formula & space group & case & method & remark & result & measured \\
\hline
beta-Mn-type Mo$_3$Al$_2$C & - & - & r2SCAN & - & cell volume per atom 13.4 Å^3/atom & - \\
SrAgCuSiSe$_4$(001) & I$\bar{4}$, No. 82 & - & r2SCAN+rVV10 & may be polar & E$_{surf}$ 0.69 J m⁻² & - \\
Sc$_5$O$_4$N$_2$ & P$\bar{3}$m1, No. 164 & - & r2SCAN & - & density ρ 4.20 g/cm^3; cohesive energy (E$_{coh}$) 6.72 eV/atom; DOS at E$_F$ 0.152 per eV per atom & - \\
ordered Cs$_{0.5}$Rb$_{0.5}$CO$_2$ & Pmc2$_1$, No. 26 & - & r2SCAN+rVV10 & - & compression modulus 33 GPa & - \\
CaCu$_4$Sn & F$\bar{4}$3m, No. 216 & - & PBEsol & - & modulus of rigidity 53 GPa; Young's modulus of elasticity 136 GPa & - \\
gallium orthovanadate & C2/m, No. 12 & - & r2SCAN & - & modulus of rigidity 51 GPa; Young's modulus of elasticity 139 GPa & - \\
Pb$_2$LaCl$_2$F$_5$(511) & Cmcm, No. 63 & - & r2SCAN+rVV10 & - & E$_{surf}$ 0.41 J m⁻² & - \\
Rb$_2$WSiN$_4$ & F$\bar{4}$3m, No. 216 & - & r2SCAN & - & E$_f$ -0.89 eV/atom & - \\
LuInS$_2$ & R$\bar{3}$m, No. 166 & - & HSE06 & - & calculated smallest valence-to-conduction band separation at the same k-point 2.55 eV & - \\
MgBeF$_4$ & Ia$\bar{3}$d, No. 230 & - & r2SCAN+U, scaled to measurement & - & r2SCAN+U-derived photon energy of Mn(II) emission 2.33 eV & - \\
CuGa$_4$As$_3$Te$_2$ & I$\bar{4}$m2, No. 119 & - & r2SCAN+rVV10 & - & hydrogenic donor binding energy 3.3 meV; donor Bohr radius 155.1 angstrom; static dielectric constant for point-charge screening 14.0 & - \\
TeSe & P1, No. 1 & Sb$_{Te}$ defect & the study of a defect (r2SCAN+rVV10, along one configuration coordinate) & - & acceptor emission bandwidth at RT 0.10 eV & - \\
keatite silicon(IV) oxide(102) & - & - & r2SCAN & - & E$_{surf}$ 1.80 J m⁻² & SiO2 (amorphous, fused silica): mean surface energy 0.3 J/m² (approximate, solid-vapour) \\
YSc$_3$Hf$_5$Ge$_8$Se$_{24}$ & Cm, No. 8 & - & r2SCAN & - & modulus of rigidity 20 GPa; Young's modulus of elasticity 49 GPa & - \\
Mg2ZnTeO6 & Pna21 & - & HSE06 & - & calculated smallest valence-to-conduction band separation at the same k-point 4.36 eV & - \\
Y$_3$Ge$_5$Br & I$\bar{4}$m2, No. 119 & - & r2SCAN+rVV10 & - & density ρ 5.99 g/cm^3; E$_{hull}$ (compound itself excluded from the hull) 42 meV/atom; cohesive energy (E$_{coh}$) 4.78 eV/atom; DOS at E$_F$ 0.33 per eV per atom & - \\
tristrontium diphosphide & Ia$\bar{3}$, No. 206 & - & HSE06 & - & calculated energy gap 2.02 eV & - \\
Mn$_3$Bi(010) & Cmcm, No. 63 & slab: large & r2SCAN & - & adsorption energy E$_{ads}$ of H at the r2SCAN level 0.23 eV; adsorption energy E$_{ads}$ of S at the r2SCAN level -0.11 eV; hydrogen adsorption energy minus sulfur adsorption energy with the r2SCAN meta-GGA functional 0.34 eV & - \\
trimolybdenum phosphide(110) & I$\bar{4}$2m, No. 121 & - & r2SCAN+rVV10 & - & E$_{surf}$ 2.14 J m⁻² & - \\
YZr12C8O8 & R-3m & - & r2SCAN & - & cell volume per atom 14.0 Å^3/atom & - \\
Cu$_3$AsSe$_2$S$_2$ & C2, No. 5 & - & RPBE & - & E$_{ad}$ of C using RPBE 3.54 eV & - \\
ordered Ge$_{0.5}$Si$_{0.5}$HCl & Pmmn, No. 59 & - & HSE06 & - & calculated energy gap 3.56 eV & - \\
TiRu4Si5 & P4/mmm & - & r2SCAN & - & compression modulus 223 GPa & - \\
NaTa$_6$Ga$_2$C$_5$ & P3m1, No. 156 & - & r2SCAN & the magnetic order is undecided & largest site-resolved magnetic moment 0.07 μ_B; volume magnetization μ$_{0M}$ 0.02 T; magnitude of the spin polarisation P at the Fermi energy 7 %; E(lowest non-FM order) − E(FM) 2 meV per magnetic atom & - \\
Cs$_2$Cd$_3$Te$_4$ & Ibam, No. 72 & - & HSE06 & - & calculated smallest valence-to-conduction band separation at the same k-point 2.49 eV; calculated band-gap energy (incl. SOC) 2.24 eV & band gap 2.45 eV (single crystal, direct, undoped) \\
Sc$_2$OsSi$_2$ & C2/m, No. 12 & - & r2SCAN & - & E$_f$ -0.88 eV/atom & - \\
AlSi$_2$B$_4$O$_5$N$_4$(OH) & P$\bar{1}$, No. 2 & - & G0W0 from r2SCAN & - & calculated E$_g$,dir − E$_g$ (G0W0, no excitonic effects) 0.76 eV & - \\
Ba$_8$SnO$_6$ & I4/mmm, No. 139 & - & r2SCAN & - & E$_f$ -2.33 eV/atom & - \\
CaLuHfO3N & Pnma & - & PBE0 & - & magnetic moment per atom 0.00 Bohr magnetons per atom & - \\
BeCdGe$_2$As$_4$ & Pc, No. 7 & put: acceptor, on: cation, density: saturated, kelvin: 300, level: hse06-edges & py-sc-fermi, on r2SCAN's energies with HSE06's band edges & - & log₁₀ of the hole density p (cm⁻³) at 300 K 18.6; E$_F$ − E$_{VBM}$ (T = 300 K) 0.02 eV & - \\
Ti$_{11}$IrO$_{24}$ & C2, No. 5 & - & r2SCAN+U & - & cell volume per atom 11.6 Å^3/atom & - \\
Ir$_4$Cu$_2$Ga$_9$ & P31m, No. 157 & - & r2SCAN & - & cell volume per atom 15.6 Å^3/atom & - \\